Simulation summary

r²SCAN gives Cs2Rb2BeAsP (R3m) (+1.5% isotropic strain within the (0001) plane) a cell parameter a of 6.034 Å, a cell parameter along the c axis of 27.23 Å, a mass density of 3.201 g/cm³, a mean nearest-neighbour distance of 2.939 Å, a shortest center-to-vertex distance in the P coordination polyhedron of 1.984 Å and a longest P–neighbour distance in the first coordination sphere of 1.984 Å.